First-principles data

When hydrogen loss from adsorbed CH3OH (CH3OH* → CH3O* + H*) on the Ir(111) slab carrying 1.9 preadsorbed C5H4Me groups per nm² (lateral cell area: 1.61 nm²) is calculated with harmonic transition-state theory on RPBE//rev-vdW-DF2, the log10 k_fwd (s⁻¹) at 200 °C is 2.3, the log10 k_fwd (s⁻¹) at 300 °C is 3.8, the log10 k_fwd (s⁻¹) at 400 °C is 4.9 and the log10 k_b (s⁻¹ per site, unit coverages) at 300 °C is 10.2.
We ran harmonic transition-state theory on optB88-vdW//rev-vdW-DF2 on the reaction Rh(cod)(Cp)* + O* → Rh(cod)* + cyclo[CH(O)CHCHCHCH]* on Rh(111) precovered with 7.6 O per nm² (1.57 nm² cell, cod: 1,5-cyclooctadiene) (remark: the same calculation in rev-vdW-DF2 missed its lab check on clean surfaces' barriers; the layer rearranges into a higher form than its reference, and a lower one may exist; the layer has a lower arrangement that the search missed; the barrier may be too high, as the path starts above the reactants' lowest state; the search may have missed a lower arrangement of the layer; the barrier may be too low, as DFT didn't follow the whole path; the path may rise further; only an estimate, as no saddle converged; may be too fast, as any rise to the separated fragments isn't counted) and found that its log10(k_f/s⁻¹) at 200 °C, per site at unit coverages is -8.7, its log10(k_f/s⁻¹) at 300 °C, per site at unit coverages is -5.1 and its log10(k_f/s⁻¹) at 400 °C, per site at unit coverages is -2.6.
We ran harmonic transition-state theory on optB88-vdW//rev-vdW-DF2 on the CH3NH2* → CH3NH* + H* step on the (001) face of Al/Cu-terminated η2-CuAl, indexed with b < c < a (remark: the same calculation in rev-vdW-DF2 missed its lab check on barriers) and found that its log10 k_fwd (s⁻¹) at 200 °C is 5.3, its log10 k_fwd (s⁻¹) at 300 °C is 6.7, its log10 k_fwd (s⁻¹) at 400 °C is 7.6, its log10 k_b (s⁻¹ per site, unit coverages) at 300 °C is 2.8 and its log₁₀ of the surface reaction probability per collision from the gas phase at 300 °C is 0.0.
When the reaction N2O* → N2* + O* on Ru(0001) precovered with 1.3 dmbd per nm² (1.59 nm² cell, dmbd: 2,3-dimethylbutadiene) is calculated with harmonic transition-state theory on optB88-vdW//rev-vdW-DF2 (remark: the same calculation in rev-vdW-DF2 missed its lab check on clean surfaces' barriers), the log10 k_fwd (s⁻¹) at 200 °C is 12.9, the log10 k_fwd (s⁻¹) at 300 °C is 13.0, the log10 k_fwd (s⁻¹) at 400 °C is 13.1, the log10 k_b (s⁻¹ per site, unit coverages) at 300 °C is -13.6 and the log10 of the reactive sticking coefficient at 300 °C, neglecting site blocking by the layer is 0.0.
We ran harmonic transition-state theory on r2SCAN+rVV10//rev-vdW-DF2 on the decomposition of surface-bound HCHO to surface-bound HCO and H on Mo(110) with 8.9 coadsorbed Cl atoms per nm² (lateral cell area: 1.12 nm²) (remark: the same calculation in rev-vdW-DF2 missed its lab check on clean surfaces' barriers; the layer rearranges into a higher form than its reference, and a lower one may exist) and found that its log10 k_fwd (s⁻¹) at 200 °C is 7.9, its log10 k_fwd (s⁻¹) at 300 °C is 8.8, its log10 k_fwd (s⁻¹) at 400 °C is 9.5 and its log10 k_b (s⁻¹ per site, unit coverages) at 300 °C is 6.1.
When the Al(CH3)3F* fragmentation step giving Al(CH3)2F* + CH3* on a RuAl(110) slab with an Al/Ru mixed termination is calculated with harmonic transition-state theory on RPBE//rev-vdW-DF2 (remark: a bond is so stretched that an adsorbate may be little more than its pieces), the log10 k_fwd (s⁻¹) at 200 °C is 12.7, the log10 k_fwd (s⁻¹) at 300 °C is 12.8 and the log10 k_fwd (s⁻¹) at 400 °C is 12.9.
When TaF5* + H* → TaF4* + HF* on TaSi2(10-12) (Si termination, precovered with 13.8 H per nm²) (lateral cell area: 1.53 nm²) is calculated with harmonic transition-state theory on rev-vdW-DF2 (remark: this method missed its lab check on clean surfaces' barriers; the surface itself rearranges; the barrier may be too high, as the path starts above the reactants' lowest state; the layer rearranges into a higher form than its reference, and a lower one may exist; the barrier may be too low, as DFT didn't follow the whole path; DFT didn't follow the whole path; may be too fast, as any rise to the separated fragments isn't counted), the log10(k_f/s⁻¹) at 200 °C, per site at unit coverages is -9.0, the log10(k_f/s⁻¹) at 300 °C, per site at unit coverages is -5.2 and the log10(k_f/s⁻¹) at 400 °C, per site at unit coverages is -2.5.
We ran harmonic transition-state theory on rev-vdW-DF2 on the reaction SiCl3* → SiCl2* + Cl* on Si/Ti-terminated Ti5Si3(0001) (remark: this method missed its lab check on barriers; the program warned about an electronic state; the barrier may be too low, as DFT didn't follow the whole path) and found that its log10 k_fwd (s⁻¹) at 200 °C is 6.3, its log10 k_fwd (s⁻¹) at 300 °C is 7.5, its log10 k_fwd (s⁻¹) at 400 °C is 8.3 and its log10 k_b (s⁻¹ per site, unit coverages) at 300 °C is -5.4.